GGA-PBEsol gives AlGa2P2As in P3m1 a hole mass (harmonic mean over directions) of 0.185 m_e, a shear modulus (Hill average) of 47.35 GPa, a Young's modulus (Hill average) of 118.7 GPa, an elastic constant C11 of 152.4 GPa and an elastic constant C12 of 49.06 GPa.